Simulation summary

O-covered TiN(111) (1 ML O in the sites the next N layer would occupy), 1/3 of the O carrying H, reaction O-H* + Zr(NMe2)4 → O-Zr(NMe2)3* + HNMe2 (Zr(NMe2)4 = tetrakis(dimethylamido)zirconium), cell footprint 0.93 nm², gas pressure set to 10 Pa by transition-state theory on optB88-vdW//r2SCAN+rVV10 (remark: r2SCAN+rVV10 missed its lab check on sticking probabilities; a lower, reacted state exists; from a constrained structure, not a true saddle; with estimated vibrations) → log10 of the net rate per site in s⁻¹, ignoring competing reactions (150 °C) 4.2, log10 of the net rate per site in s⁻¹, ignoring competing reactions (250 °C) 4.1, log10 of the net rate per site in s⁻¹, ignoring competing reactions (350 °C) 4.1, log10 of the net rate per site in s⁻¹, ignoring competing reactions (450 °C) 4.1
bare Ru(0001), reaction Ru(tmm)(CO)3 → Ru(tmm)(CO)2* + CO* (Ru(tmm)(CO)3 = tricarbonyl(trimethylenemethane)ruthenium) at a full inhibitor layer of trichloro(propyl)silane (bound by Si(nPr)Cl3 → SiC3H7Cl* + 2 Cl*; 1.3 per nm²), 1.57 nm² cell, gas at 10 Pa by transition-state theory on rev-vdW-DF2//r2SCAN+rVV10 (remark: not checked against measurements; a higher saddle may lie on the way; the inhibitors move aside, over an unknown barrier; with estimated vibrations) → log10 of the net rate per site in s⁻¹, ignoring competing reactions (150 °C) 4.2, log10 of the net rate per site in s⁻¹, ignoring competing reactions (250 °C) 4.2, log10 of the net rate per site in s⁻¹, ignoring competing reactions (350 °C) 4.1
amorphous Si$_{3}$N$_{4}$ surface with 4.3 NH$_{2}$ nm⁻² and 4.3 NH nm⁻², reaction [C5HF6O2]* + RuO4 → [C5HF6O2]O2RuO2* at a full inhibitor layer of hexafluoroacetylacetone (enol) (bound by Hhfac + NH2* → C5HO2F6* + NH3; 1.7 per nm²), less one molecule per cell,, cell footprint 1.16 nm², gas pressure set to 10 Pa by transition-state theory on optB88-vdW//r2SCAN+rVV10 (remark: not checked against measurements; its edge-sharing tetrahedra may be unusually reactive; one patch of a glass that a learned potential made; the product can fall back, so it assumes a further step that takes 1 s; the slab has a lower form; with estimated vibrations) → log10 of the net rate per site in s⁻¹, ignoring competing reactions (150 °C) 0.5, log10 of the net rate per site in s⁻¹, ignoring competing reactions (250 °C) -1.7, log10 of the net rate per site in s⁻¹, ignoring competing reactions (350 °C) -3.5
4H-SiC(0001), with one H on each top Si atom, reaction Si-H* + Hf(NMe2)4 → Si-NMe2* + HfH(NMe2)3 (Hf(NMe2)4 = tetrakis(dimethylamido)hafnium), 0.98 nm² cell, gas at 10 Pa by transition-state theory on HSE06-D3(BJ)//r2SCAN+rVV10 (remark: r2SCAN+rVV10 missed its lab check on sticking probabilities; on the hexagonally stacked one of this polytype's two terraces; with estimated vibrations) → log10 of the net rate per site in s⁻¹, ignoring competing reactions (150 °C) -19.6, log10 of the net rate per site in s⁻¹, ignoring competing reactions (250 °C) -16.9, log10 of the net rate per site in s⁻¹, ignoring competing reactions (350 °C) -15.0, log10 of the net rate per site in s⁻¹, ignoring competing reactions (450 °C) -13.6